| Formula | System | Theory | Remark | (+4/+2) charge transition level above the VBM of 4H-SiC [eV] |
|---|---|---|---|---|
| V_O decorated with 2 H near the interface between SiO2 and the (11-20) face of 4H-SiC | 0.6 angstroms inside the SiO2 (amorphous) from interface 1 | TASK | one site in one model; one charge is only metastable; the passivant doesn't stay bonded at the defect; a nearby site is lower; a lower state of another sort isn't counted; the same calculation in HSE06 missed its lab check | -1.99 |